Compound  Symmetry  Case  Method  Remark  Result
rutile TiO2  P42/mnm  Hg on Ti's site, net spin 1 μB at charge -1 and 0 μB at charge -2  DFT (r2SCAN)  one charge is never the lowest (negative U); depends on the cell's size; from an extrapolated curve; such values missed their lab check  relaxation energy (charge -1, from the geometry of charge -2) 0.68 eV; Huang Rhys factor (charge -1, from the geometry of charge -2) 15
rutile SnO₂  -  missing Sn atom (v_Sn), net magnetization 1 μB (q = -1), 2 μB (q = -2), metastable geometry for q = -1  hybrid DFT (HSE06)  may be a broken-symmetry spin state; one charge is never the lowest (negative U); such values missed their lab check  relaxation energy (charge -1, from the geometry of charge -2) 0.91 eV; Huang Rhys factor (charge -1, from the geometry of charge -2) 25; effective phonon energy (charge -1, along the -1/-2 configuration coordinate) 29 meV; relaxation energy (charge -2, from the geometry of charge -1) 1.23 eV; Huang Rhys factor (charge -2, from the geometry of charge -1) 31; effective phonon energy (charge -2, along the -1/-2 configuration coordinate) 35 meV
baddeleyite-type HfO₂  -  In–H complex (In_Hf–Hᵢ), net magnetization 1 μB (q = +1), 0 μB (q = 0)  DD-r²SCAN  from an extrapolated curve; such values missed their lab check  relaxation energy (charge +1, from the geometry of charge 0) 1.13 eV; Huang Rhys factor (charge +1, from the geometry of charge 0) 34
zincblende GaAs  F4̄3m, No. 216  Si–vacancy complex (Si_As–v_Ga), net magnetization 0 μB (q = 0), 1 μB (q = -1)  HISS  it has rearranged away from the named sites; the same atoms are lower as another defect; one charge is never the lowest (negative U); such values missed their lab check  relaxation energy (charge -1, from the geometry of charge 0) 0.85 eV
wurtzite AlN  P6₃mc, No. 186  Zn–H complex (Zn_Al–Hᵢ), net magnetization 0 μB (q = 0), 1 μB (q = -1), metastable geometry for q = 0  hybrid DFT (HSE06)  one charge is never the lowest (negative U); from an extrapolated curve; such values missed their lab check  relaxation energy (charge -1, from the geometry of charge 0) 3.50 eV
4H-SiC  -  Ge–S complex (Ge_Si–S_C), hh configuration (C at an h site, Si at an h site), magnetic moment 1 μB in charge state +1 and 0 μB in charge state 0  hybrid DFT (HSE06)  the pair isn't bound at some charges; such values missed their lab check  relaxation energy (charge +1, from the geometry of charge 0) 0.56 eV; Huang Rhys factor (charge +1, from the geometry of charge 0) 11; effective phonon energy (charge +1, along the +1/0 configuration coordinate) 45 meV; relaxation energy (charge 0, from the geometry of charge +1) 0.34 eV; Huang Rhys factor (charge 0, from the geometry of charge +1) 5.9; effective phonon energy (charge 0, along the +1/0 configuration coordinate) 49 meV
tetragonal TiSrO₃  -  Ag-for-Ti substitution (Ag_Ti), net magnetization 2 μB (q = -1), 1 μB (q = -2)  HISS  depends on the cell's size; may include a distortion of the host itself; such values missed their lab check  relaxation energy (charge -1, from the geometry of charge -2) 1.11 eV; Huang Rhys factor (charge -1, from the geometry of charge -2) 40; effective phonon energy (charge -1, along the -1/-2 configuration coordinate) 22 meV; relaxation energy (charge -2, from the geometry of charge -1) 1.16 eV; Huang Rhys factor (charge -2, from the geometry of charge -1) 42; effective phonon energy (charge -2, along the -1/-2 configuration coordinate) 22 meV
diamond cubic Si  Fd-3m  Au on Si's site next to Bi on Si's site, net spin 3 μB at charge +1 and 2 μB at charge 0, in a metastable form at charge 0  hybrid DFT (HSE06)  the spin is unsure; such values missed their lab check  relaxation energy (charge +1, from the geometry of charge 0) 0.09 eV; Huang Rhys factor (charge +1, from the geometry of charge 0) 6.7; effective phonon energy (charge +1, along the +1/0 configuration coordinate) 14 meV; relaxation energy (charge 0, from the geometry of charge +1) 0.09 eV; Huang Rhys factor (charge 0, from the geometry of charge +1) 6.7; effective phonon energy (charge 0, along the +1/0 configuration coordinate) 14 meV
sinoite (Si₂N₂O)  -  antisite O on the N sublattice (O_N), net magnetization 0 μB (q = +1), 1 μB (q = 0)  DD-r²SCAN  one charge is never the lowest (negative U); such values missed their lab check  relaxation energy (charge +1, from the geometry of charge 0) 3.09 eV
hexagonal La2O3  P-3m1  Ge on La's site, net spin 0 μB at charge -1 and 1 μB at charge -2  DD-r²SCAN  one charge is never the lowest (negative U); such values missed their lab check  relaxation energy (charge -1, from the geometry of charge -2) 2.09 eV
C  Fd3̄m, No. 227  substitutional Pt (Pt_C), net magnetization 1 μB (q = +1), 0 μB (q = 0)  HISS  the spin is unsure; such values missed their lab check  relaxation energy (charge +1, from the geometry of charge 0) 0.38 eV; Huang Rhys factor (charge +1, from the geometry of charge 0) 17; effective phonon energy (charge +1, along the +1/0 configuration coordinate) 23 meV; relaxation energy (charge 0, from the geometry of charge +1) 0.35 eV; Huang Rhys factor (charge 0, from the geometry of charge +1) 12; effective phonon energy (charge 0, along the +1/0 configuration coordinate) 30 meV
wurtzite GaN  P63mc  Al on Ga's site next to Zn on Ga's site, net spin 1 μB at charge 0 and 0 μB at charge -1  DFT (r2SCAN)  depends on the cell's size; such values missed their lab check  relaxation energy (charge 0, from the geometry of charge -1) 0.17 eV; Huang Rhys factor (charge 0, from the geometry of charge -1) 2.3; effective phonon energy (charge 0, along the 0/-1 configuration coordinate) 33 meV; relaxation energy (charge -1, from the geometry of charge 0) 0.18 eV; Huang Rhys factor (charge -1, from the geometry of charge 0) 2.4; effective phonon energy (charge -1, along the 0/-1 configuration coordinate) 41 meV